Simulation summary

Al2NiO4 (space group #141), aluminum-site palladium (Pd_Al), 1 in every 8 substituted by r2SCAN meta-GGA (remark: doubtful: it includes the strain energy of another functional's geometry) → substitutional energy 5.62 eV
A15 V3Pd (space group Pm-3n), Co substituting for V, 1 in 24 by r2SCAN meta-GGA → substitutional energy 0.50 eV
Ba2ZnSi2O7 (space group C2/c), S substituting for O (site 4 of 4), 1 in 14 by r2SCAN-L (remark: doubtful: it includes the strain energy of another functional's geometry) → substitutional energy 3.11 eV
Al4Ga3Ba2Ge (space group #115), germanium-site bismuth (Bi_Ge), 1 in every 4 substituted by HSE06 hybrid DFT → substitutional energy 0.54 eV
HfW3Mo4N8 (space group Pm), Se substituting for N (site 2 of 8), 1 in 16 by r2SCAN meta-GGA → substitutional energy 3.83 eV
ScGeTaO6 (space group #102), scandium-site hafnium (Hf_Sc), 1 in every 4 substituted by GGA-PBEsol → substitutional energy 0.73 eV
A15 Cr, lithium substitutional (Li_Cr) (14-fold site), 1 in every 32 substituted by r2SCAN meta-GGA → substitutional energy 2.32 eV
half-Heusler MnNiSb (space group #216), nickel-site copper (Cu_Ni), 1 in every 8 substituted by GGA-PBEsol → substitutional energy 0.89 eV